Calculated properties

Task: estimate the r2SCAN+rVV10 result for the reaction Ta-O-H* + SiH3(NiPr2) → Ta-O-SiH3* + HNiPr2 (next cycle's ligand exchange; following O-H* + TaCl5 → O-TaCl4* + HCl and then O-TaCl4* + H2O → O-TaCl3(OH)* + HCl and then O-TaCl3(OH)* + H2O → O-TaCl2(OH)2* + HCl and then O-TaCl2(OH)2* + H2O → O-TaCl(OH)3* + HCl and then O-TaCl(OH)3* + H2O → O-Ta(OH)4* + HCl; the grafted Ta is bonded to one O and one OH of the surface) on α-cristobalite SiO2(101) with 4.9 single silanols per nm² (1.63 nm² cell) (remark: the saddle covers only a later part of the step; charges from the smooth valence density).
Answer: Bader charge of the reacting O atom at the transition state -1.12 e, Bader charge of the reacting H atom at the transition state 0.52 e, Bader charge of the reacting Si atom at the transition state 2.70 e and Bader charge of the reacting N atom at the transition state -1.39 e

Task: estimate the r2SCAN+rVV10 result for the reaction H2O → OH* + H* (dissociative adsorption) on pristine Cu(110) surface (A = 1.08 nm² per surface cell).
Answer: Bader charge of the reacting O atom at the transition state -1.15 e and Bader charge of the reacting H atom at the transition state 0.12 e